Computed values

CdSeTe5Zn5 in Cm by HSE -> calculated widest DOS gap near the Fermi level EF 1.828 eV, calculated occupied-unoccupied gap 1.828 eV
CrN4V2W in P-6m2, S on the N site (S_N) (next to 3 V and 3 W), sublattice concentration 1/16 by vdW-DF-cx -> density of states within about 0.4 eV of the Fermi energy 0.531 states/eV per atom
Fr2KCdF6 in I4/m, neutral F vacancy (site 1 of 2), 30-atom cell by HISS (remark: doubtful: a label or description may not fit the structure that was computed) -> density of states within about 0.4 eV of the Fermi energy 0.448 states/eV per atom
TiNb5Mo6 in Immm, neutral Mo vacancy (next to 7 Nb and 1 Ti), 24-atom cell, from the pure elements by GGA-PBEsol -> E_form 2.99 eV